## MgIn14TcO24 (P1)
r²SCAN results
density: 6.83 g cm⁻³
energy relative to the most stable decomposition products: 13 meV/atom
E_coh: 4.62 eV/atom

## Ga2Ti4N3 (R-3m)
r²SCAN results
density: 5.72 g cm⁻³
E_coh: 5.76 eV/atom
DOS at E_F: 0.327 per eV per atom

## BiHf7Si7O27(BO3)(O2) (Pm)
r2SCAN+rVV10 results
density: 6.86 g cm⁻³
energy relative to the most stable decomposition products: 112 meV/atom
E_coh: 6.93 eV/atom

## CsBi3O5 (P2_1/c)
r²SCAN results
density: 7.51 g cm⁻³
E_coh: 3.78 eV/atom

## ScSbO4 (I41md)
r²SCAN results
density: 5.39 g cm⁻³
energy relative to the most stable decomposition products: 23 meV/atom
E_coh: 5.52 eV/atom

## HgAl2S4 (I-4)
r²SCAN results
density: 4.00 g cm⁻³
energy relative to the most stable decomposition products: -32 meV/atom
E_coh: 3.76 eV/atom
experiment: density = 4.11 g/cm³ (tetragonal, chalcopyrite type, X-ray density)

## Ca2Cd2As2S (R-3m)
r2SCAN+rVV10 results
density: 4.88 g cm⁻³
energy relative to the most stable decomposition products: 31 meV/atom
E_coh: 3.54 eV/atom

## Sn7Nb12O44 (P-1)
r²SCAN results
density: 5.72 g cm⁻³
energy relative to the most stable decomposition products: 28 meV/atom
E_coh: 6.09 eV/atom

## Lu2C (P-3m1)
r2SCAN+D4 results
density: 9.72 g cm⁻³
energy relative to the most stable decomposition products: 40 meV/atom
DOS at E_F: 0.54 per eV per atom

## Ni3Sn2Ir4Te6 (P-3m1)
r2SCAN+rVV10 results
density: 10.77 g cm⁻³
energy relative to the most stable decomposition products: 110 meV/atom
E_coh: 4.66 eV/atom
DOS at E_F: 0.60 per eV per atom

## CuGa2Al2Sb3Te2 (I-4m2)
r²SCAN results
density: 5.13 g cm⁻³
energy relative to the most stable decomposition products: 15 meV/atom
E_coh: 3.20 eV/atom

## CeTi14Sn4TcO40 (P1)
r²SCAN results
density: 5.07 g cm⁻³
energy relative to the most stable decomposition products: 49 meV/atom
E_coh: 6.30 eV/atom

## RuPtZn6 (Fm-3m)
r²SCAN results
density: 10.42 g cm⁻³
energy relative to the most stable decomposition products: 42 meV/atom
E_coh: 2.87 eV/atom
DOS at E_F: 0.33 per eV per atom

## HfRe2N6 (C2/c)
r2SCAN+rVV10 results
density: 7.64 g cm⁻³
energy relative to the most stable decomposition products: 206 meV/atom
E_coh: 6.04 eV/atom

## Ta5Ni35CuIn5Te4 (Amm2)
r²SCAN results
density: 10.27 g cm⁻³
energy relative to the most stable decomposition products: 38 meV/atom
E_coh: 4.74 eV/atom
DOS at E_F: 0.40 per eV per atom

## Sr7Mn16GeF48 (P31m)
HSE06 results
density: 3.72 g cm⁻³
energy relative to the most stable decomposition products: 38 meV/atom

## CdIn2SiN4 (Pmn2_1)
r²SCAN results
density: 6.49 g cm⁻³
energy relative to the most stable decomposition products: 16 meV/atom
E_coh: 4.11 eV/atom

## CsLa4InTe4 (P2/m)
r2SCAN+rVV10 results
density: 5.80 g cm⁻³
E_coh: 4.57 eV/atom
DOS at E_F: 0.239 per eV per atom

## IrAl2 (Fm-3m)
r²SCAN results
density: 8.16 g cm⁻³
energy relative to the most stable decomposition products: 103 meV/atom
E_coh: 5.55 eV/atom
DOS at E_F: 0.39 per eV per atom

## Pt2Zr5N4 (P-3m1)
r²SCAN results
density: 9.81 g cm⁻³
energy relative to the most stable decomposition products: 174 meV/atom
E_coh: 6.92 eV/atom
DOS at E_F: 0.36 per eV per atom

## NiZrTe2 (P3m1)
r²SCAN results
density: 7.09 g cm⁻³
energy relative to the most stable decomposition products: 86 meV/atom
E_coh: 4.45 eV/atom

## Cs2LiW2NSe6 (P-421m)
r2SCAN+rVV10 results
density: 4.67 g cm⁻³
energy relative to the most stable decomposition products: 99 meV/atom
E_coh: 4.24 eV/atom

## ZnGaAlO4 (P4_122)
r²SCAN results
density: 5.44 g cm⁻³
energy relative to the most stable decomposition products: 4 meV/atom
E_coh: 5.20 eV/atom

## Pt6InGa5 (P6/mmm)
r²SCAN results
density: 12.58 g cm⁻³
energy relative to the most stable decomposition products: 91 meV/atom
E_coh: 4.83 eV/atom
DOS at E_F: 0.26 per eV per atom